First-principles data

We ran r²SCAN with HSE06's shift on amorphous Si90B10 oxynitride with 90% N (remark: a learned potential made the glass) and found that its computed Tauc gap is 4.54 eV and its refractive index at 633 nm is 1.978.
When amorphous Si74H26 at 1.941 g/cm³ is calculated with r2SCAN meta-GGA (remark: a learned potential made the glass), the static dielectric constant is 10.8.
When glassy Te-As (15 at.% As, balance Te) is calculated with HSE06 hybrid DFT (remark: a learned potential made the glass), the computed gap without tail states is 1.13 eV.
When melt-quenched amorphous Fe-B-P (25 at.% B and 8 at.% P, balance Fe) is calculated with r2SCAN meta-GGA (remark: a learned potential made the glass), the density is 6.978 g/cm³, the mean coordination is 11.7, the mean bond length is 2.429 Å and the formation energy is -0.0643 eV/atom.
We ran r²SCAN+rVV10 on glassy B0.301C0.699:H (7 at.% H, mass density 3.063 g cm⁻³) (remark: a learned potential made the glass) and found that its Young's modulus is 635 GPa, its mean coordination is 4.24, its mean bond length is 1.577 Å, its formation energy is 0.506 eV/atom and its pressure is 30 GPa.
We ran r²SCAN with HSE06's shift on glassy Ge-Te-Se (29 at.% Te and 23 at.% Se, balance Ge) (remark: a learned potential made the glass) and found that its refractive index at 1550 nm is 4.260.
When glassy hafnium tantalum silicon oxide (Ta/(Hf+Ta+Si) = 0.35, Si/(Hf+Ta+Si) = 0.25) is calculated with r²SCAN+rVV10 (remark: a learned potential made the glass), the density is 7.001 g/cm³, the Young's modulus is 103 GPa, the mean coordination of the cations is 5.50, the mean bond length is 1.963 Å and the formation energy is -3.25 eV/atom.
We ran r2SCAN meta-GGA on melt-quenched amorphous W-Nb-Ta (32 at.% Nb and 11 at.% Ta, balance W) (remark: a learned potential made the glass) and found that its density is 14.72 g/cm³, its mean coordination is 12.8, its mean bond length is 2.944 Å and its formation energy is 0.296 eV/atom.
When amorphous Ni73Y22Ta5 is calculated with r2SCAN meta-GGA (remark: a learned potential made the glass), the density is 8.114 g/cm³, the mean coordination is 11.7, the mean bond length is 2.712 Å and the formation energy is -0.208 eV/atom.
When glassy yttrium silicon oxide (Si/(Y+Si) = 0.49) is calculated with r²SCAN with HSE06's shift (remark: a learned potential made the glass), the computed Tauc gap is 6.17 eV and the refractive index at 633 nm is 1.770.
We ran r²SCAN+rVV10 on glassy tin aluminum zinc hafnium oxide (Al/(Sn+Al+Zn+Hf) = 0.16, Zn/(Sn+Al+Zn+Hf) = 0.16, Hf/(Sn+Al+Zn+Hf) = 0.12) (remark: a learned potential made the glass) and found that its density is 6.359 g/cm³, its Young's modulus is 125 GPa, its mean coordination of the cations is 5.48, its mean bond length is 2.029 Å and its formation energy is -2.19 eV/atom.
When glassy bismuth zirconium titanium oxide (Zr/(Bi+Zr+Ti) = 0.38, Ti/(Bi+Zr+Ti) = 0.09) is calculated with r²SCAN with HSE06's shift (remark: a learned potential made the glass), the computed Tauc gap is 3.45 eV and the refractive index at 633 nm is 2.343.
We ran r²SCAN with HSE06's shift on glassy AlSiON (32 at.% Al, 10.7 at.% Si, 33.2 at.% O and 24.1 at.% N) (remark: a learned potential made the glass) and found that its computed Tauc gap is 4.82 eV and its refractive index at 633 nm is 1.827.
When glassy Te-As-Ge-S (30 at.% As, 17 at.% Ge and 9 at.% S, balance Te) is calculated with r²SCAN+rVV10 (remark: a learned potential made the glass), the density is 5.001 g/cm³, the Young's modulus is 21.7 GPa, the mean coordination is 2.68, the mean bond length is 2.563 Å and the formation energy is 0.0388 eV/atom.
When glassy Si-Se-Ge (41 at.% Se and 17 at.% Ge, balance Si) is calculated with r²SCAN with HSE06's shift (remark: a learned potential made the glass; this method failed a lab check: Tauc gap, between like materials), the computed Tauc gap is 1.27 eV.
When glassy silicon barium aluminum magnesium oxide (Ba/(Si+Ba+Al+Mg) = 0.23, Al/(Si+Ba+Al+Mg) = 0.12, Mg/(Si+Ba+Al+Mg) = 0.11) is calculated with r²SCAN with HSE06's shift (remark: a learned potential made the glass), the computed Tauc gap is 6.39 eV and the refractive index at 633 nm is 1.594.